Calculated properties

According to r2SCAN, antiperovskite CInY<sub>3</sub> has a C<sub>11</sub> of 183 GPa, a C<sub>12</sub> of 33.3 GPa and a C<sub>44</sub> of 67.1 GPa.
At the r2SCAN+rVV10 level, C<sub>6</sub>H<sub>10</sub>O<sub>6</sub> (C2) shows a formation energy per atom of -0.6 eV atom⁻¹.
At the r2SCAN level, Ge<sub>2</sub>Ru<sub>2</sub>Sr (Fddd) shows a nearest-neighbour Ru–Ge distance of 2.38 Å and a nearest-neighbour Sr–Ge distance of 3.33 Å.
According to r2SCAN shifted to the HSE06 gap, AlPSeZn (R3m) has a real part of the refractive index at 589 nm with the electric field perpendicular to c of 2.71 and a refractive index for 589 nm light polarised parallel to the c-axis of 2.75.